Computed values

- Mn at the Σ17 (410)[001] symmetric tilt grain boundary in fcc Cu, substituting for Cu, 1.26 solute atoms per nm²: r2SCAN + Landauer transport (remark: this method missed its lab check on pure metals' clean boundaries; the functionals differ widely on the added resistance; what a magnetic solute adds depends strongly on the functional; may not be converged) additional specific resistance due to the solute 0.016 fΩ m², RA 0.145 fΩ m², mean probability of electron backscattering at the interface 14.2 %, area-normalised Landauer conductance, G/A 0.9744 ×10¹⁵ S/m²
- F at the Σ5 (310)[001] symmetric tilt grain boundary in bcc Mo, interstitial, 3.19 solute atoms per nm²: LAK + Landauer transport (remark: the same calculation in r2SCAN missed its lab check on pure metals' clean boundaries) additional specific resistance due to the solute 0.386 fΩ m², RA 1.09 fΩ m², mean probability of electron backscattering at the interface 56.3 %, area-normalised Landauer conductance, G/A 0.5172 ×10¹⁵ S/m²